First-principles data

| formula | space group | case | method | result |
|---|---|---|---|---|
| Cu3Ni4 | I4/mmm, No. 139 | neutral Ni monovacancy (VNi) (site 2 of 2), supercell of 35 atoms | PBEsol | mean density of states in a window of roughly ±0.4 eV centred on EF 1.155 states/eV per atom; spin polarisation of the electronic states near the Fermi level -40.25 %; total spin magnetic moment of the cell 7.943 μ_B; max. atomic spin moment ms 0.458 μ_B |
| Pt2WMg | P4/mmm, No. 123 | - | r2SCAN-L | mean density of states in a window of roughly ±0.4 eV centred on EF 0.504 states/eV per atom |
| AuPdV2Ti4 | Pm, No. 6 | - | r2SCAN | mean density of states in a window of roughly ±0.4 eV centred on EF 0.937 states/eV per atom; mixing energy relative to Ti2VAu and Ti2VPd in the Ama2 structure -0.148 meV/atom |
| Zr4BN2 | P21/m, No. 11 | - | r2SCAN | mean density of states in a window of roughly ±0.4 eV centred on EF 0.396 states/eV per atom |